According to B3LYP-D4/C-PCM with no outer waters, aqueous [Mn(NH2OH)(OH)(H2O)4]⁺ (octahedral, sextet, ligand bound by 1 amine N, protonated at O on N; ligand, in any protonation state: hydroxylamine) has an O–H bond length of the H with the most positive partial charge of 0.971 Å, a vibrational zero-point energy of 392.5 kJ mol⁻¹ and a co-ordination number of the manganese centre of 6.